DFT results

Task: estimate the DFT (r2SCAN) result for PdSe in P4_2/mmc, tetragonal (under an applied pressure of 6 GPa).
Answer: ρλ figure of merit for basal-plane transport 96.22 10⁻¹⁶ Ω m² and product of resistivity and electron mean free path along the c direction 47.89 10⁻¹⁶ Ω m²

Q: What does DFT-PBEsol give for Zr2TiNbGe2 in P-4m2, tetragonal?
A: The ρλ figure of merit for basal-plane transport is 14.03 10⁻¹⁶ Ω m², the product of resistivity and electron mean free path along the c direction is 20.97 10⁻¹⁶ Ω m² and the Poisson's ratio (Hill) is 0.299.

Q: What does DFT-PBEsol give for TiGeAs in P4/nmm, tetragonal?
A: The ρλ figure of merit for basal-plane transport is 10.81 10⁻¹⁶ Ω m², the product of resistivity and electron mean free path along the c direction is 49.16 10⁻¹⁶ Ω m², the Poisson's ratio (Hill) is 0.206, the longitudinal sound velocity v_l (polycrystalline) is 6.091 km s⁻¹, the S-wave velocity of the polycrystalline material is 3.707 km s⁻¹ and the θ_D from the mean sound velocity is 482.0 K.

Task: estimate the DFT-PBEsol result for Si3C in R3m, rhombohedral (under an applied pressure of 7.5 GPa).
Answer: ρλ figure of merit for basal-plane transport 11.15 10⁻¹⁶ Ω m² and product of resistivity and electron mean free path along the c direction 13.03 10⁻¹⁶ Ω m²

Task: estimate the DFT-PBEsol result for ZrNiSi in P6_3mc, hexagonal.
Answer: ρλ figure of merit for basal-plane transport 39.56 10⁻¹⁶ Ω m², product of resistivity and electron mean free path along the c direction 46.84 10⁻¹⁶ Ω m², Poisson's ratio (Hill) 0.256, longitudinal sound velocity v_l (polycrystalline) 6.725 km s⁻¹, S-wave velocity of the polycrystalline material 3.849 km s⁻¹ and θ_D from the mean sound velocity 517.2 K

Q: What does DFT (r2SCAN) give for Ti2AlSn in I-4m2, tetragonal?
A: The ρλ figure of merit for basal-plane transport is 13.93 10⁻¹⁶ Ω m² and the product of resistivity and electron mean free path along the c direction is 16.65 10⁻¹⁶ Ω m².

Q: What does optB86b-vdW give for α-Ta (biaxially strained by -0.5% in the (111) plane)?
A: The ρλ figure of merit for basal-plane transport is 4.181 10⁻¹⁶ Ω m², the product of resistivity and electron mean free path along the c direction is 4.149 10⁻¹⁶ Ω m², the E_strained − E_unstrained is 0.800 meV per atom and the average in-plane stress (σ_xx + σ_yy)/2 (tensile > 0) is -1.422 GPa.

Task: estimate the DFT (r2SCAN) result for NbNi2Cu in I4/mmm, tetragonal.
Answer: ρλ figure of merit for basal-plane transport 19.14 10⁻¹⁶ Ω m² and product of resistivity and electron mean free path along the c direction 18.08 10⁻¹⁶ Ω m²